Compound; Space group; Functional; net spin moment [μB/atom]
Pt3TiSc2; Immm; DFT (PBEsol); 0.00
PbLuInS4; Pnma; hybrid DFT (HSE06); 0.00
Sn3OsWO4; R3m; r2SCAN+rVV10; 0.00
Sb3O6B; P6_3/m; DFT (r2SCAN); 0.00
NiLiF6; R-3; r2SCAN+U; 0.12
GaLaO3; Imma; DFT (r2SCAN); 0.00
Pb2Si2PoO8; R-3m; r2SCAN+rVV10; 0.00
YB2C2; Pbcn; DFT (r2SCAN); 0.00
Zr2BaS3; P-3m1; r2SCAN+rVV10; 0.00
Pb5TaHfTe; Pmmn; r2SCAN+rVV10; 0.00
BaSiP2; I-42d; r2SCAN+rVV10; 0.00
γ′-GaSe; R-3m; r2SCAN+rVV10; 0.00